[r²SCAN+D3(BJ)] Ta4Nb3VC8 [P2/m], neutral O interstitial defect (O_i), relative to the pure elements, supercell of 32 atoms: energy of formation = 2.2 eV